compound; symmetry; case; theory; remark; result
tetragonal Zn2SnO4 (zinc orthostannate); P4_122; P at an interstitial site (P_i); r2SCAN; -; "Bader charge of the P atom (defect charge +5) 3.88 e; Bader charge of the P atom (defect charge +3) 2.45 e; Bader charge of the P atom (defect charge +1) 1.34 e"
ferroelectric orthorhombic hafnia; -; P at an interstitial site (P_i); r2SCAN; the guest may have taken a host atom's site; Bader charge of the P atom (defect charge -3) -1.34 e
rhombohedral Bi2Te3; R-3m; P on Te's site, on the 6c site with 3 Bi + 2 Te neighbours at a mean 3.36 Å; r2SCAN+rVV10; -; Bader charge of the P atom (defect charge -1) -0.66 e